Computed values

## Ca2PbTiSi2O10 [#2]
r²SCAN results
ΔH_f: -2.85 eV per atom

## GaSn2TaO6 [R3]
r²SCAN results
ΔH_f: -2.12 eV per atom

## tantalum vanadium silicide (Ta4VSi3) [#140]
GGA-PBEsol results
ΔH_f: -0.66 eV per atom

## CsTi9AlSn2Sb4 [#187]
r²SCAN+rVV10 results
ΔH_f: -0.36 eV per atom

## MoGa6Al7Sb6As7N [#146]
r²SCAN+rVV10 results
ΔH_f: -0.27 eV per atom

## KUVO6 [P21/c]
r²SCAN results
ΔH_f: -2.92 eV per atom

## CsKC14Bi6 [#168]
r²SCAN+rVV10 results
ΔH_f: -0.04 eV per atom

## TiTaB3 [Cmcm]
r²SCAN results
ΔH_f: -1.01 eV per atom

## Mg3Si2 [P4/mbm]
r²SCAN results
ΔH_f: -0.06 eV per atom

## Cd17Al2Si6O32 [#2]
r²SCAN results
ΔH_f: -2.00 eV per atom

## calcium nickel arsenide (Ca3Ni20As6) [#225]
r²SCAN results
ΔH_f: -0.21 eV per atom

## MnFe6Al intermetallic [#65]
r²SCAN results
ΔH_f: -0.03 eV per atom